cubic PtSc₂Li(110) slab (Fm3̄m), slab thickness = 9.2 Å by LDA → E_vac − E_F 3.89 eV
tetragonal B₂AlN₃(100) slab (I4̄m2), slab thickness = 4.1 Å by PBE (remark: doubtful) → E_vac − E_F 5.21 eV
AgCa₂Si, (010) film, approximately 8 Å thick, indexed in the ordered unit cell, with Hg on the outermost Ag sites by PBE+rVV10L → E_vac − E_F 3.06 eV
hexagonal ReTiSi(101̄0) slab (P6̄2m), slab thickness = 13.8 Å by PBE → E_vac − E_F 4.50 eV